Computed values

ZrTaCoNi3 (Cm), Cm order with 42% unlike pairs by DFT (PBEsol) → density of states within about 0.4 eV of the Fermi level 1.132 states/eV per atom, energy relative to the R3m order -1.579 meV/atom
orthorhombic lanthanum titanium trioxide (Pnma), uniaxial strain ∥ [001]: +1.6% by DFT (PBEsol) → density of states within about 0.4 eV of the Fermi level 0.465 states/eV per atom, energy relative to the unstrained cell 1.508 meV/atom, uniaxial stress, positive in tension 2.628 GPa